{"formula": "Mg3Rh2PdIn3", "sg": "P-62m, #189", "case": "neutral Mg antisite on the In site, 27-atom simulation cell", "xc": "DFT-HSE06", "electronic density of states near the Fermi level (within about 0.4 eV) [states/eV per atom]": 0.350}
{"formula": "TiCrC", "sg": "P-62m", "case": "F substituting for C (9-fold site), 1 in 9", "xc": "DFT-PBEsol", "electronic density of states near the Fermi level (within about 0.4 eV) [states/eV per atom]": 0.859, "net spin magnetisation per cell [μB]": 0.001, "largest on-site spin moment [μB]": 0.000}